Simulation summary

| Compound | Symmetry | Theory | Remark | Result |
|---|---|---|---|---|
| Y3Mn2Si3 (yttrium manganese silicide) | Cmcm, orthorhombic | DFT (r2SCAN) | - | maximum local moment m_max 3.50 μ_B; volume magnetization μ0M 0.00 T; abs(P(EF)) 0.0 %; energy change from FM to the most stable non-FM ordering -59 meV per magnetic atom |
| Na4Fe2OsAs4 (sodium iron osmium arsenide) | I-42m, tetragonal | r2SCAN+rVV10 | - | maximum local moment m_max 2.79 μ_B; volume magnetization μ0M 0.00 T; abs(P(EF)) 0.0 %; energy change from FM to the most stable non-FM ordering -51.3 meV per magnetic atom |
| VCl2·2H2O | C2/m | r2SCAN+U+rVV10 | - | maximum local moment m_max 2.24 μ_B; volume magnetization μ0M 0.00 T; energy change from FM to the most stable non-FM ordering -24 meV per magnetic atom |
| ZnFe4N5 (zinc iron nitride) | I-4, tetragonal | DFT (r2SCAN) | - | maximum local moment m_max 2.93 μ_B; volume magnetization μ0M 0.00 T; abs(P(EF)) 0.0 %; energy change from FM to the most stable non-FM ordering -292 meV per magnetic atom |
| AgIrO8P2 | C2/m, monoclinic | DFT (r2SCAN) | - | maximum local moment m_max 0.56 μ_B; volume magnetization μ0M 0.00 T; abs(P(EF)) 0.0 %; energy change from FM to the most stable non-FM ordering -24 meV per magnetic atom |
| dolomite-type B2CrO6Tm | - | r2SCAN+U | 4f moments left out; the magnetic order is undecided | maximum local moment m_max 2.48 μ_B; volume magnetization μ0M 0.35 T; energy change from FM to the most stable non-FM ordering 0.0 meV per magnetic atom |
| MnSnF4 (manganese tin fluoride) | I4_1md, tetragonal | DFT (r2SCAN) | - | maximum local moment m_max 4.22 μ_B; volume magnetization μ0M 0.00 T; energy change from FM to the most stable non-FM ordering -20 meV per magnetic atom |
| Ra3FeO5 (radium iron oxide) | I4/mcm, tetragonal | DFT (r2SCAN) | - | maximum local moment m_max 2.83 μ_B; volume magnetization μ0M 0.00 T; energy change from FM to the most stable non-FM ordering -1 meV per magnetic atom |
| Rb2Fe2O5 (rubidium iron oxide) | P4/nmm, tetragonal | r2SCAN+U | the magnetic order is undecided | maximum local moment m_max 3.60 μ_B; volume magnetization μ0M 0.00 T; abs(P(EF)) 0.0 %; energy change from FM to the most stable non-FM ordering -62.5 meV per magnetic atom |
| CaEuTe2 (calcium europium telluride) | Pnma, orthorhombic | DFT-PBE | - | maximum local moment m_max 6.86 μ_B; volume magnetization μ0M 0.60 T; abs(P(EF)) 100 %; energy change from FM to the most stable non-FM ordering 3 meV per magnetic atom |
| UReC2 (uranium rhenium carbide) | Pnma, orthorhombic | DFT (r2SCAN) | - | maximum local moment m_max 0.94 μ_B; volume magnetization μ0M 0.27 T; abs(P(EF)) 70 %; energy change from FM to the most stable non-FM ordering 9 meV per magnetic atom |
| As2CrO6V | P-31c, trigonal | r2SCAN+rVV10 | the magnetic order is undecided | maximum local moment m_max 2.29 μ_B; volume magnetization μ0M 0.09 T; energy change from FM to the most stable non-FM ordering -165 meV per magnetic atom |